DFT results

According to DFT-r2SCAN, rock-salt HfC (Fm-3m) has a cell volume per atom of 12.5 Å³/atom. At the DFT (LDA) level, rhodium (Fm-3m, No. 225) (external pressure of 20 GPa) shows a B0 of 419 GPa. As measured, Rh (Fm-3m) at ambient pressure has a bulk modulus of 270.4 GPa (298 K, isothermal). According to DFT-PBEsol, L12 ScGa3 (-1.5% isotropic strain within the (111) plane) has an electronic density of states near the Fermi level (within about 0.2 eV) of 0.425 states/eV per atom, an isotropically averaged Drude plasma energy of 6.859 eV, an ωp (basal plane) of 6.777 eV, an unscreened plasma frequency along c of 7.022 eV, a direction-averaged resistivity scaling figure of merit (ρ0λ) of 9.353 10⁻¹⁶ Ω m² and a (ρλ)_ab of 9.582 10⁻¹⁶ Ω m². According to DFT-PBEsol, BaSrPd4As4 (Cmmm, No. 65) has an electronic density of states near the Fermi level (within about 0.4 eV) of 0.446 states/eV per atom.